Simulation summary

We ran r²SCAN on half-Heusler LuNiBi [F-43m, cubic] ((001) biaxial strain, ε = -1.5%) and found that its lowest optical phonon at the zone centre (negative if imaginary) is 129.4 cm⁻¹. We ran PW91 on wurtzite Si0.5Ge0.5 (-2.25% [1-100] uniaxial strain, lateral dimensions fixed) and found that its lowest optical phonon at the zone centre (negative if imaginary) is 68.94 cm⁻¹.